compound & space group & case & method & result \\
\hline
V2Pd & Cmcm & - & WC & electronic DOS in a window of about ±0.4 eV centered on the Fermi energy 1.104 states/eV per atom \\
TiRuAl & Amm2 & +3% uniaxial strain along [001] & DFT (r2SCAN) & electronic DOS in a window of about ±0.4 eV centered on the Fermi energy 0.922 states/eV per atom; E(ε) − E(0) 7.552 meV/atom; uniaxial stress (tension positive) 5.421 GPa \\